DFT results

| compound | space group | case | theory | remark | average electron effective mass [mₑ] | experimental value |
|---|---|---|---|---|---|---|
| AlB2N3 | #8 | at p = 4 GPa | optB86b-vdW | - | 0.84 | - |
| K3Na3Cu6As4 | Cm | -0.75% biaxial strain in the (001) plane | PBE+D3 | doubtful | 0.30 | - |
| InGa2AlO6 | #8 | +1% (010) biaxial strain | PBE | - | 0.25 | - |
| Ga3AlP3As | Cm | +3% biaxial strain in the (010) plane | PBE | - | 0.07 | - |
| ordered MgS0.5Se0.5 | #123 | uniaxial strain ∥ [110]: -0.75% | r2SCAN | - | 0.33 | - |
| Ga3AlN4 | Pm | +1.5% shear strain between [010] and [001] | LDA | - | 0.21 | - |
| copper(I) chloride | - | two-dimensional structure | GFN1-xTB (tight binding) | - | 0.65 | - |
| ordered Mg0.2Zn0.8O | #119 | +3% (110) biaxial strain | PBEsol | - | 0.17 | - |
| α-sodium disulfide | - | +2.4% (0001) biaxial strain | PBE | - | 0.38 | - |
| Ga2AlN3 | #15 | - | LDA | doubtful | 0.28 | - |
| HfPtS4 | P2/m | +0.8% biaxial strain in the (001) plane | LDA (VWN) | doubtful: the k-points may have missed a band edge, or a crossing of bands | 0.45 | - |
| MgZnHf2O6 | #146 | -2.4% (0001) biaxial strain | GLLB-SC | - | 0.49 | - |
| strontium lanthanum gallate | #107 | -0.75% (110) biaxial strain | PBE+D3 | - | 0.69 | - |
| TlInSeTe | Ima2 | - | PBE | - | 0.44 | - |
| strontium oxide | #225 | lattice parameters set to BaO values | TPSS | - | 0.32 | unstrained SrO (phase not stated): electron mass 0.54 m_e (600 to 700 K, Hall mobility) |
| La4PdZnO8 | #12 | - | PBE | doubtful: the gap is so narrow that the bands may be inverted | 0.64 | - |